Within SG4, Li2AgAuTiS4 in I222 (remark: doubtful: it includes the strain energy of another functional's geometry) is found to have a Li2Ag2TiS4–Li2Au2TiS4 mixing energy (I-42m endmembers as reference) of -0.434 meV per atom.